Computed values

At the PET-OMat-S (machine-learned potential) level, ScTaV4 [F-43m] shows a formation energy of 0.11 eV per atom.